Computed values

When neutral Bᵢ in monoclinic CaMg₂Cu₂ (space group No. 12) (supercell size: 45 atoms, reference: pure elements) is calculated with SevenNet-l3i5 (machine-learned potential) (remark: doubtful), the formation energy is 1.07 eV. We ran PBEsol on a neutral Au vacancy in LiLa2AuO2Se2 (space group P-4m2) (32-atom cell, from the pure elements) and found that its formation energy is 0.27 eV. When neutral Sᵢ in triclinic Ge₆SSe₃Te₂ (space group No. 1) (supercell size: 36 atoms, reference: pure elements) is calculated with HSE06 (remark: doubtful: it includes the strain energy of another functional's geometry), the formation energy is 1.73 eV. When neutral V_{Ta} in tetragonal TaPt (space group No. 129) (32-atom simulation cell, Pt-rich chemical potentials) is calculated with HSE06 (remark: doubtful: it includes the strain energy of another functional's geometry), the formation energy is 2.80 eV. When neutral V_{Sb} in cubic Sr₂AlSbO₆ (space group No. 225) (supercell size: 40 atoms, reference: pure elements) is calculated with MACE-MPA-0 (machine-learned potential), the formation energy is 10.58 eV. We ran PBEsol on neutral V_{Sr} in tetragonal ordered RbSr₀.₅Ca₀.₅As (space group No. 115) (supercell size: 24 atoms, reference: pure elements) and found that its formation energy is 4.09 eV. When neutral Fe_{Hf} in rhombohedral Hf₂MoFe₃ (space group No. 166) (supercell size: 24 atoms, reference: pure elements) is calculated with HSE06 (remark: not the ground state; doubtful: it includes the strain energy of another functional's geometry), the formation energy is 0.91 eV. When neutral Al_{Mg} in tetragonal MgPtAl₅ (space group No. 123) (supercell size: 28 atoms, reference: pure elements) is calculated with PET-MAD-S 1.6 (machine-learned potential), the formation energy is 0.23 eV. When neutral Ti_{In} in cubic Ti₃In (space group No. 221) (32-atom simulation cell, In-rich chemical potentials) is calculated with r2SCAN, the formation energy is 1.12 eV. When neutral Hᵢ in tetragonal YbPd₂Si₂ (space group No. 139) (supercell size: 25 atoms, reference: pure elements) is calculated with PET-OMat-S (machine-learned potential), the formation energy is 0.56 eV. When a neutral Cd vacancy in MgCdHgTe3 (space group P-4m2) (24-atom cell, from the pure elements) is calculated with r2SCAN, the formation energy is 2.97 eV. When neutral V_{S} (site 4 of 8) in trigonal ordered Hf₀.₈Zr₀.₂S₁.₆Te₀.₄ (space group No. 156) (supercell size: 45 atoms, reference: pure elements) is calculated with rVV10, the formation energy is 4.12 eV. We ran r2SCAN+D3(BJ) on neutral Ru_{Al} (site 2 of 2) in rhombohedral Ba₂RuAlO₆ (space group No. 166) (supercell size: 40 atoms, reference: pure elements) (remark: not the ground state) and found that its formation energy is 5.44 eV. We ran r2SCAN+SOC on neutral V_{N} in orthorhombic Ti₃InN (space group No. 65) (supercell size: 30 atoms, reference: pure elements) (remark: doubtful: it includes the strain energy of another functional's geometry) and found that its formation energy is 4.98 eV. When neutral V_{C} in orthorhombic KAgCO₃ (space group No. 54) (supercell size: 24 atoms, reference: pure elements) is calculated with MACE-MPA-0 (machine-learned potential), the formation energy is 7.61 eV. When neutral V_{Pd} in tetragonal TaPdZn₂ (space group No. 123) (supercell size: 32 atoms, reference: pure elements) is calculated with HSE06 (remark: doubtful: it includes the strain energy of another functional's geometry), the formation energy is 1.60 eV.